{"compound": "AgCuO2(010) surface", "space_group": "P2_1/c", "system": "4.9 Å thick film", "method": "r2SCAN+D4+SOC", "work function [eV]": 5.15}
{"compound": "AuInSb(11-20) surface", "space_group": "P3m1", "system": "12.2 Å thick film", "method": "r2SCAN meta-GGA", "work function [eV]": 4.51}
{"compound": "hexagonal close-packed Al(10-11) surface", "system": "15.3 Å thick film", "method": "HSE06 hybrid DFT", "work function [eV]": 4.23, "lab value": "Al (fcc, Fm-3m): work function = 4.08 eV"}
{"compound": "Y2SbTe(110) surface", "space_group": "P4/mmm", "system": "15.3 Å thick film", "method": "DFT-LDA", "work function [eV]": 3.37}
{"compound": "CaAg4ZnGa2(10-10) surface", "space_group": "R-3m", "system": "3.9 Å thick film", "method": "HSE06 hybrid DFT", "remark": "doubtful", "work function [eV]": 3.34}
{"compound": "LaFe2PN(100) surface", "space_group": "Cmcm", "system": "3.7 Å thick film", "method": "r2SCAN+rVV10", "work function [eV]": 3.38}
{"compound": "Rh2ZnGe(110) surface", "space_group": "Fm-3m", "system": "6.3 Å thick film", "method": "optB88-vdW", "work function [eV]": 5.00}
{"compound": "TiNb(110) surface", "space_group": "I4/mmm", "system": "8.2 Å thick film", "method": "r2SCAN meta-GGA", "work function [eV]": 3.45}
{"compound": "CaPd2In7", "space_group": "I4/mmm", "system": "(100) surface, 9.2 Å film", "method": "HSE06 hybrid DFT", "work function [eV]": 4.04}
{"compound": "TaNiGe", "space_group": "Pnma", "system": "(010) surface, 3.7 Å film", "method": "DFT-LDA", "work function [eV]": 4.63}
{"compound": "LaIrAs2", "system": "(11-20) thin film, around 10 Å in thickness, indices relative to the ordered structure's axes", "method": "HISS", "work function [eV]": 3.88}
{"compound": "WSi2C3(100) surface", "space_group": "I-4m2", "system": "9.3 Å thick film", "method": "HSE06 hybrid DFT", "remark": "doubtful", "work function [eV]": 5.10}